Calculated properties

Formula	Space group	System	Functional	Remark	Work function Φ [eV]
Rh8V (110) surface	I4/mmm	slab thickness = 11.3 Å	optB86b-vdW	-	5.10
SnNi (10-10) surface	P6/mmm	slab thickness = 10.6 Å	HISS	-	4.59
Zn2Hf3 (110) surface	P4/mmm	slab thickness = 4.6 Å	GGA-PBEsol	-	4.17
AlZn2La3	-	film, in (110) orientation,, thickness ≈ 13 Å, Ga substituted for the outermost Al	r²SCAN	-	2.95
Cr7Nb6 (10-11) surface	R-3m	slab thickness = 4.2 Å	HSE	-	3.55
Fe7Mn (100) surface	I4/mmm	slab thickness = 9.9 Å	HISS	doubtful	4.70
CdPSe2S	-	Sb_{Se} center in a sheet, 1 of 12 replaced	WC	-	5.38
Nb5Ta6 (001) surface	C2/m	slab thickness = 6.2 Å	GGA-PBEsol	-	3.83